[HSE06] interstitial H near the Al2O3/In-terminated InP(001) interface, 4.4 Å into the amorphous Al2O3 from interface 1, the upper cation-terminated (001) face of InP against Al2O3, bonded to 1 O at charge +1, bonded to 2 Al at charge -1 (remark: one site in one model; shallow levels aren't counted; its depth differs with its charge): stable charge from the valence band maximum to the conduction band minimum of InP = 1 e